Computed values

1. short-circuited TiN(111)/HfO2(001)/TiN(111) capacitor with a polar Pca2_1 film and Ti-terminated electrodes, 8 cation planes thick, rock-salt TiN strained to fit the film, abrupt single-domain model, polarization counted from cubic fluorite, with 1/2 O removed and 1/2 F added for each outermost cation at its top interface, polarized away from the top interface, at the interface that the polarization points away from: r2SCAN+rVV10 (remark: not checked against measurements) surface density of contacts between the film's Hf and the electrode's Ti 22.9 per nm², shortest Hf(film)–Ti(electrode) distance 3.07 Å, mean separation of film Hf and electrode Ti atoms in contact across the interface 3.39 Å
2. short-circuited TiN(111)/Hf0.5Zr0.5O2(001)/TiN(111) capacitor with a polar Pca2_1 film and Ti-terminated electrodes, 8 cation planes thick, ordered alloy, rock-salt TiN strained to fit the film, abrupt single-domain model, polarization counted from cubic fluorite, with 1/2 O added and 1/2 H added for each outermost cation at its top interface, polarized toward the top interface, at the interface that the polarization points away from: r2SCAN+rVV10 (remark: not checked against measurements) surface density of contacts between the film's Hf and the electrode's Ti 13.9 per nm², shortest Hf(film)–Ti(electrode) distance 2.94 Å, mean separation of film Hf and electrode Ti atoms in contact across the interface 3.47 Å